First-principles data

Q: What does DFT-LDA give for YScTa2O8 in P2?
A: The lattice parameter a is 4.964 angstrom, the unit-cell parameter b is 5.480 angstrom, the unit-cell parameter c is 5.129 angstrom, the D_calc is 7.446 g/cm^3, the mean nearest-neighbour (NN) spacing is 1.953 angstrom and the β (conventional cell) is 94.51 degrees.

Task: estimate the GGA-PBEsol result for YInGa2N4 in Pmmm.
Answer: lattice parameter a 3.226 angstrom, unit-cell parameter b 4.594 angstrom, unit-cell parameter c 6.352 angstrom, D_calc 7.040 g/cm^3, mean nearest-neighbour (NN) spacing 2.253 angstrom and minimum first-shell distance around Y 2.295 angstrom

Task: estimate the r²SCAN result for ordered Ge1.5Si1.5N4 in Pm (-0.75% (001) biaxial strain).
Answer: lattice parameter a 7.751 angstrom, unit-cell parameter b 2.971 angstrom, unit-cell parameter c 7.854 angstrom, D_calc 4.369 g/cm^3, mean nearest-neighbour (NN) spacing 1.761 angstrom and minimum first-shell distance around Si 1.730 angstrom

Q: What does GGA-PBEsol give for WMo2N3 in C2/m (-2.4% uniaxial strain along [001])?
A: The lattice parameter a is 14.82 angstrom, the unit-cell parameter b is 2.846 angstrom, the unit-cell parameter c is 5.540 angstrom, the D_calc is 11.88 g/cm^3, the mean nearest-neighbour (NN) spacing is 2.142 angstrom and the minimum first-shell distance around W is 2.134 angstrom.

Q: What does GGA-PBE give for KNi2PBr in I4mm (at 3 GPa)?
A: The lattice parameter a is 3.623 angstrom, the unit-cell parameter c is 14.63 angstrom, the D_calc is 4.623 g/cm^3, the mean nearest-neighbour (NN) spacing is 2.511 angstrom, the minimum first-shell distance around Ni is 2.178 angstrom and the distance from Ni to its farthest first-shell neighbor is 2.178 angstrom.

Task: estimate the GGA-PBE result for Ba2FeNbO6 in Amm2 (-0.5% (001) biaxial strain).
Answer: lattice parameter a 8.431 angstrom, unit-cell parameter b 5.691 angstrom, unit-cell parameter c 5.739 angstrom, D_calc 6.264 g/cm^3, mean nearest-neighbour (NN) spacing 2.143 angstrom and minimum first-shell distance around Fe 2.016 angstrom

Task: estimate the GGA-PBEsol result for HfTiMoN3 in P3m1 (-1.5% (11-20) biaxial strain).
Answer: lattice parameter a 3.040 angstrom, unit-cell parameter c 7.403 angstrom, D_calc 10.06 g/cm^3, mean nearest-neighbour (NN) spacing 2.118 angstrom, minimum first-shell distance around Hf 2.162 angstrom and distance from Hf to its farthest first-shell neighbor 2.207 angstrom

Q: What does PBE+D3(BJ) give for WSSe in R3m (at 2 GPa)?
A: The lattice parameter a is 3.203 angstrom, the unit-cell parameter c is 18.20 angstrom, the D_calc is 9.085 g/cm^3, the mean nearest-neighbour (NN) spacing is 2.446 angstrom, the minimum first-shell distance around W is 2.406 angstrom and the distance from W to its farthest first-shell neighbor is 2.525 angstrom.

Task: estimate the r²SCAN result for Hf2Nb2CN3 in Pm (-0.75% biaxial strain in the (001) plane).
Answer: lattice parameter a 5.468 angstrom, unit-cell parameter b 3.144 angstrom, unit-cell parameter c 5.575 angstrom, D_calc 10.99 g/cm^3, mean nearest-neighbour (NN) spacing 2.195 angstrom and minimum first-shell distance around N 2.202 angstrom

Q: What does GGA-PBEsol give for Ni3Fe in R-3m?
A: The lattice parameter a is 2.461 angstrom, the unit-cell parameter c is 24.18 angstrom, the D_calc is 9.111 g/cm^3, the mean nearest-neighbour (NN) spacing is 2.461 angstrom and the smallest separation between any nickel atom and another atom is 2.461 angstrom.

Q: What does GGA-PBE give for ordered Hf0.25Zr0.75S2 in I-42m (at 1.5 GPa)?
A: The lattice parameter a is 6.213 angstrom, the unit-cell parameter c is 12.78 angstrom, the D_calc is 4.772 g/cm^3, the mean nearest-neighbour (NN) spacing is 2.512 angstrom, the minimum first-shell distance around S is 2.449 angstrom and the distance from S to its farthest first-shell neighbor is 2.728 angstrom.

Task: estimate the r²SCAN result for TaVSe5 in I4mm (at 4 GPa).
Answer: lattice parameter a 6.617 angstrom, unit-cell parameter c 10.73 angstrom, D_calc 4.431 g/cm^3, mean nearest-neighbour (NN) spacing 2.292 angstrom and average Se-site bond length (2 nearest neighbors) 2.354 angstrom